According to r2SCAN, hafnium chloride (Hf36Cl) [P-3m1] (without spin polarization) has a volume of 22.2 Å³/atom.

At the r2SCAN level, calcium platinum silicide (Ca3Pt2Si2) [Pbcm] shows a volume of 21.4 Å³/atom.

At the r2SCAN level, magnesium niobium nitride (Mg2NbN3) [C2/c] shows a volume of 12.2 Å³/atom.

According to r2SCAN, Zr5CuSb3 [P63/mcm] has a volume of 20.8 Å³/atom.

At the r2SCAN+U level, YZn15V16O48 [P1] shows a volume of 10.7 Å³/atom.

According to r2SCANh, calcium titanium oxide (Ca6TiO8) [Fm-3m] has a volume of 13.8 Å³/atom.

According to r2SCAN, YZr5N4 [C2/m] has a volume of 15.1 Å³/atom.

According to r2SCAN, Na5ICl4 [R-3m] has a volume of 24.3 Å³/atom.

At the r2SCAN+rVV10 level, 6R-CaGe2 [R-3m] shows a volume of 23.1 Å³/atom.

According to r2SCAN+rVV10, InSiTe3 [R-3] has a volume of 31.4 Å³/atom.

According to r2SCAN+rVV10, vacancy-ordered double perovskite HfRb2Cl6 has a volume of 28.0 Å³/atom.

At the r2SCAN+U level, Ni8Sn7VB16O48 [R-3] shows a volume of 9.4 Å³/atom.